Simulation summary

clean (110) surface of tungsten, reaction Hf(NMe2)4 → Hf(NMe2)3* + NMe2* (Hf(NMe2)4 = tetrakis(dimethylamido)hafnium) at a full inhibitor layer of (dimethylamino)dimethyl(octyl)silane (bound by SiMe2(nOct)(NMe2) → SiC11H26N* + CH3*; 1.3 per nm²), 1.48 nm² cell, gas at 10 Pa / transition-state theory on r²SCAN+rVV10 (remark: not checked against measurements; a product has no bond to the surface, and might desorb; an unconfirmed saddle; includes a rearrangement of the surface; the inhibitors move aside, over an unknown barrier; the product can fall back, so it assumes a further step that takes 1 s; with estimated vibrations) / common logarithm of the net per-site reaction rate in s⁻¹ at 150 °C, competition from other reactions ignored: -21.6 / common logarithm of the net per-site reaction rate in s⁻¹ at 250 °C, competition from other reactions ignored: -19.0 / common logarithm of the net per-site reaction rate in s⁻¹ at 350 °C, competition from other reactions ignored: -18.5
amorphous HfO2 with 6.7 OH per nm², reaction O-H* + HfCp(OMe)3 → O-Hf(OMe)3* + CpH (HfCp(OMe)3 = (cyclopentadienyl)trimethoxohafnium) at a full inhibitor layer of aniline (bound by aniline + OH* → C6H6N* + H2O; 4.2 per nm²), 1.19 nm² cell, gas at 10 Pa / transition-state theory on ωB97M-V//r²SCAN+rVV10 (remark: not checked against measurements; from a constrained structure, not a true saddle; one patch of a glass that a learned potential made; the final products' energy is unknown; with estimated vibrations) / common logarithm of the net per-site reaction rate in s⁻¹ at 150 °C, competition from other reactions ignored: -43.1 / common logarithm of the net per-site reaction rate in s⁻¹ at 250 °C, competition from other reactions ignored: -36.3 / common logarithm of the net per-site reaction rate in s⁻¹ at 350 °C, competition from other reactions ignored: -31.6
clean (0001) surface of ruthenium, reaction Ru(EtCp)2 → C14H17Ru* + H* (by C-H scission; Ru(EtCp)2 = bis(ethylcyclopentadienyl)ruthenium) at a full inhibitor layer of butyl(dimethylamino)dimethylsilane (bound by SiMe2(nBu)(NMe2) → SiC8H20N* + ½ H2; 1.9 per nm²), 1.57 nm² cell, gas at 10 Pa / transition-state theory on rev-vdW-DF2//r²SCAN+rVV10 (remark: not checked against measurements; an unconfirmed saddle; assumes that the H is carried off; the inhibitors move aside, over an unknown barrier; with estimated vibrations) / common logarithm of the net per-site reaction rate in s⁻¹ at 150 °C, competition from other reactions ignored: -4.7 / common logarithm of the net per-site reaction rate in s⁻¹ at 250 °C, competition from other reactions ignored: -4.1 / common logarithm of the net per-site reaction rate in s⁻¹ at 350 °C, competition from other reactions ignored: -3.7
amorphous Ta2O5 with 4.7 OH per nm² on which Ru(chd)(CO)3 has adsorbed as Ru(chd)(CO)2* with release of CO, reaction Ru(chd)(CO)2* + H2 → Ru(chd)(CO)(H2)* + CO, 1.27 nm² cell, gas at 10 Pa / transition-state theory on HSE06-D3(BJ)//r²SCAN+rVV10 (remark: not checked against measurements; one patch of a glass that a learned potential made; the ligand could probably leave far faster unaided; the precursor's own reaction is doubtful; the slab has a lower form; with estimated vibrations) / common logarithm of the net per-site reaction rate in s⁻¹ at 150 °C, competition from other reactions ignored: -15.5 / common logarithm of the net per-site reaction rate in s⁻¹ at 250 °C, competition from other reactions ignored: -11.8 / common logarithm of the net per-site reaction rate in s⁻¹ at 350 °C, competition from other reactions ignored: -9.3 / common logarithm of the net per-site reaction rate in s⁻¹ at 450 °C, competition from other reactions ignored: -7.5
clean (100)-oriented TiN surface, reaction Mo(cht)(CO)3 → Mo(cht)(CO)2* + CO* (Mo(cht)(CO)3 = tricarbonyl(cycloheptatriene)molybdenum) at a full inhibitor layer of 3-hexyne (bound by hexyne → C6H9* + ½ H2; 2.8 per nm²), 1.78 nm² cell, gas at 10 Pa / transition-state theory on rev-vdW-DF2//r²SCAN+rVV10 (remark: not checked against measurements; from a constrained structure, not a true saddle; the product can fall back, so it assumes a further step that takes 1 s; with estimated vibrations) / common logarithm of the net per-site reaction rate in s⁻¹ at 150 °C, competition from other reactions ignored: -30.2 / common logarithm of the net per-site reaction rate in s⁻¹ at 250 °C, competition from other reactions ignored: -27.4 / common logarithm of the net per-site reaction rate in s⁻¹ at 350 °C, competition from other reactions ignored: -25.4
amorphous Al2O3 with 7.2×10¹⁴ OH/cm², reaction O-H* + MoCl5 → O-MoCl4* + HCl at a full inhibitor layer of pinacolborane (bound by HBpin + H* → BC6H12O2* + H2; 2.7 per nm²), less one molecule per cell,, 1.11 nm² cell, gas at 10 Pa / transition-state theory on HSE06-D3(BJ)//r²SCAN+rVV10 (remark: not checked against measurements; one patch of a glass that a learned potential made; the slab has a lower form; with estimated vibrations) / common logarithm of the net per-site reaction rate in s⁻¹ at 250 °C, competition from other reactions ignored: 1.9 / common logarithm of the net per-site reaction rate in s⁻¹ at 400 °C, competition from other reactions ignored: 1.0 / common logarithm of the net per-site reaction rate in s⁻¹ at 550 °C, competition from other reactions ignored: 0.5
amorphous WO3 surface bearing 4.1 OH groups per square nanometer, a model of the native oxide on W metal, reaction MoCl5 → MoCl4* + Cl* at a full inhibitor layer of 3-hexyne (bound by hexyne + H* → C6H11*; 2.7 per nm²), less one molecule per cell,, 1.46 nm² cell, gas at 10 Pa / transition-state theory on r²SCAN+rVV10 (remark: not checked against measurements; one patch of a glass that a learned potential made; the product can fall back, so it assumes a further step that takes 1 s; with estimated vibrations) / common logarithm of the net per-site reaction rate in s⁻¹ at 250 °C, competition from other reactions ignored: -3.5 / common logarithm of the net per-site reaction rate in s⁻¹ at 400 °C, competition from other reactions ignored: -5.8 / common logarithm of the net per-site reaction rate in s⁻¹ at 550 °C, competition from other reactions ignored: -7.1
native-oxide model for ruthenium consisting of a disordered RuO2 layer on Ru(0001) with 3.8 OH per square nanometre, reaction O-H* + Mo(NtBu)2(NMe2)2 → O-Mo(NtBu)2(NMe2)* + HNMe2 (Mo(NtBu)2(NMe2)2 = bis(tert-butylimido)bis(dimethylamido)molybdenum), 1.57 nm² cell, gas at 10 Pa / transition-state theory on rev-vdW-DF2//r²SCAN+rVV10 (remark: this method missed its lab check on sticking probabilities; a lower path may exist; includes a change of the surface's moments; its electronic state is in doubt; one patch of a glass that a learned potential made) / common logarithm of the net per-site reaction rate in s⁻¹ at 150 °C, competition from other reactions ignored: 4.1 / common logarithm of the net per-site reaction rate in s⁻¹ at 250 °C, competition from other reactions ignored: 4.1 / common logarithm of the net per-site reaction rate in s⁻¹ at 350 °C, competition from other reactions ignored: 4.1 / common logarithm of the net per-site reaction rate in s⁻¹ at 450 °C, competition from other reactions ignored: 4.0
clean (110) surface of copper, reaction MoCl5 → MoCl4* + Cl* at a full inhibitor layer of (dimethylamino)trimethylsilane (bound by SiMe3(NMe2) → SiC5H14N* + ½ H2; 1.9 per nm²), 1.08 nm² cell, gas at 10 Pa / transition-state theory on r²SCAN+rVV10 (remark: not checked against measurements; an unconfirmed saddle; the inhibitors move aside, over an unknown barrier; the product can fall back, so it assumes a further step that takes 1 s; with estimated vibrations) / common logarithm of the net per-site reaction rate in s⁻¹ at 250 °C, competition from other reactions ignored: 2.7 / common logarithm of the net per-site reaction rate in s⁻¹ at 400 °C, competition from other reactions ignored: 2.3 / common logarithm of the net per-site reaction rate in s⁻¹ at 550 °C, competition from other reactions ignored: 2.0
clean (110) surface of molybdenum, reaction [C4H9S]* + Al(iBu)3 → iBu* + [C4H9S]Al(iBu)2 (Al(iBu)3 = triisobutylaluminium) at a full inhibitor layer of butanethiol (bound by BuSH → C4H9S* + ½ H2; 5.9 per nm²), 1.54 nm² cell, gas at 10 Pa / transition-state theory on optB88-vdW//r²SCAN+rVV10 (remark: not checked against measurements; an inhibitor lifts off the surface, over an unknown barrier; from a constrained structure, not a true saddle; the final products' energy is unknown; with estimated vibrations) / common logarithm of the net per-site reaction rate in s⁻¹ at 150 °C, competition from other reactions ignored: -65.2 / common logarithm of the net per-site reaction rate in s⁻¹ at 250 °C, competition from other reactions ignored: -53.5 / common logarithm of the net per-site reaction rate in s⁻¹ at 350 °C, competition from other reactions ignored: -45.4
clean (0001) surface of cobalt, reaction [C3H9O3Si]* + Ru(tmm)(CO)3 → [C3H9O3Si]Ru(tmm)(CO)2* + CO (Ru(tmm)(CO)3 = tricarbonyl(trimethylenemethane)ruthenium) at a full inhibitor layer of trimethoxy(propyl)silane (bound by Si(nPr)(OMe)3 → SiC6H15O3* + ½ H2; 1.4 per nm²), 1.47 nm² cell, gas at 10 Pa / transition-state theory on rev-vdW-DF2//r²SCAN+rVV10 (remark: not checked against measurements; an upper limit; from a constrained structure, not a true saddle; the final products' energy is unknown; the true top may be higher; with estimated vibrations) / common logarithm of the net per-site reaction rate in s⁻¹ at 150 °C, competition from other reactions ignored: -24.2 / common logarithm of the net per-site reaction rate in s⁻¹ at 250 °C, competition from other reactions ignored: -19.9 / common logarithm of the net per-site reaction rate in s⁻¹ at 350 °C, competition from other reactions ignored: -16.8
bare C54-phase TiSi2(001), reaction Ru(EtCp)(dmpd) → Ru(EtCp)* + dmpd* (Ru(EtCp)(dmpd) = (2,4-dimethylpentadienyl)(ethylcyclopentadienyl)ruthenium), 1.57 nm² cell, gas at 10 Pa / transition-state theory on r²SCAN+rVV10 (remark: this method missed its lab check on sticking probabilities; a higher saddle may lie on the way; the adsorbed molecule has a nearly broken bond; the saddle may be that of another motion; the slab has a lower form) / common logarithm of the net per-site reaction rate in s⁻¹ at 150 °C, competition from other reactions ignored: 4.2 / common logarithm of the net per-site reaction rate in s⁻¹ at 250 °C, competition from other reactions ignored: 4.1 / common logarithm of the net per-site reaction rate in s⁻¹ at 350 °C, competition from other reactions ignored: 4.0 / common logarithm of the net per-site reaction rate in s⁻¹ at 450 °C, competition from other reactions ignored: 3.8